DFT results

Crystal, System, Theory, Remark, "O 1s binding energy shift without final-state effects, relative to the O average in the defect-free film [eV]", Initial-state O 1s core-level shift (CLS) from the same atom's binding energy in the pristine structure [eV]
amorphous In-Ga-O with In:Ga = 1:5, "O atom (bonded to 1 In and 3 Ga; 2.85 Å from the defect) at interstitial H (charge -1; as H on metal; nearest metals Ga at 1.7 Å, In at 1.8 Å, Ga at 2.3 Å, In at 2.8 Å and Ga at 3.6 Å)", DFT-r2SCAN, "not checked against measurements; a learned potential made the glass; usually not the lowest form at this charge; without the cell's charged background, about 0.2 eV higher per unit of positive charge; with the core hole its sign may differ", 0.21, -0.07
"amorphous mixed oxide of indium, gallium and zinc in the atomic proportions 2:3:1", "O atom (bonded to 1 In and 2 Ga; 3.76 Å from the defect) at interstitial H (charge -1; as a hydroxyl; nearest metals Zn at 2.2 Å, In at 2.4 Å, In at 2.6 Å, In at 2.8 Å and Ga at 3.3 Å)", DFT-r2SCAN, "not checked against measurements; a learned potential made the glass; metals trap two of the electrons, and in HSE06 such forms are almost never as stable as charge +1; without the cell's charged background, about 0.2 eV higher per unit of positive charge; with the core hole its sign may differ", 0.24, 0.62
amorphous Ga-Zn oxide (Ga:Zn = 2:1), "O atom (bonded to 2 Ga and 1 Zn; 3.95 Å from the defect) at interstitial H (charge +1; as a hydroxyl; nearest metals Ga at 2.3 Å, Zn at 2.4 Å, Ga at 2.5 Å, Ga at 2.5 Å and Zn at 2.6 Å)", DFT-r2SCAN, "not checked against measurements; a learned potential made the glass; without the cell's charged background, about 0.2 eV higher per unit of positive charge; with the core hole its sign may differ", -0.27, 0.17
amorphous In-Ga oxide (In:Ga = 3:1), "O atom (bonded to 2 In and 1 Ga; to 3 In and 1 Ga without the defect; 3.33 Å from the defect) at interstitial H (charge -1; as a hydroxyl; nearest metals In at 2.3 Å, In at 2.4 Å, In at 2.7 Å, In at 2.9 Å and In at 2.9 Å)", DFT-r2SCAN, "not checked against measurements; a learned potential made the glass; metals trap two of the electrons, and in HSE06 such forms are almost never as stable as charge +1; without the cell's charged background, about 0.2 eV higher per unit of positive charge; with the core hole its sign may differ", 0.17, -0.43
Ga₂O₃ with an amorphous structure, "O atom (bonded to 3 Ga; 3.16 Å from the defect) at interstitial H (charge +1; as a hydroxyl; nearest metals Ga at 2.5 Å, Ga at 2.5 Å, Ga at 2.6 Å, Ga at 2.8 Å and Ga at 2.8 Å)", DFT-r2SCAN, "not checked against measurements; a learned potential made the glass; without the cell's charged background, about 0.2 eV higher per unit of positive charge; with the core hole its sign may differ", 0.23, -0.02
"amorphous mixed oxide of indium, gallium and zinc in the atomic proportions 5:1:6", "O atom (bonded to 2 In and 1 Zn; to 3 In and 1 Zn without the defect; 2.84 Å from the defect) at an O vacancy (charge +2; the missing O was bonded to 1 In and 2 Zn; nearest metals In at 2.2 Å, Zn at 2.7 Å, Zn at 2.8 Å, Zn at 2.8 Å and Zn at 3.0 Å)", DFT-r2SCAN, "not checked against measurements; a learned potential made the glass; includes a lasting rearrangement of the glass; without the cell's charged background, about 0.2 eV higher per unit of positive charge; with the core hole its sign may differ", 0.04, -0.04
amorphous In-Zn-O with In:Zn = 1:5, "O atom (bonded to 4 Zn; 2.65 Å from the defect) at an O vacancy holding two H (charge 0; as two H on metals; the missing O was bonded to 4 Zn; nearest metals Zn at 1.9 Å, Zn at 1.9 Å, Zn at 2.3 Å, Zn at 2.4 Å and Zn at 3.1 Å)", DFT-r2SCAN, not checked against measurements; a learned potential made the glass; with the core hole its sign may differ, 0.26, 0.19
amorphous In-Ga-O with In:Ga = 2:1, "O atom (bonded to 3 In and 1 Ga; 2.67 Å from the defect) at interstitial H (charge -1; as H on metal; nearest metals In at 2.0 Å, In at 2.0 Å, Ga at 3.0 Å, Ga at 3.2 Å and In at 3.5 Å)", DFT-r2SCAN, "not checked against measurements; a learned potential made the glass; usually not the lowest form at this charge; includes a lasting rearrangement of the glass; without the cell's charged background, about 0.2 eV higher per unit of positive charge; with the core hole its sign may differ", -0.36, -0.01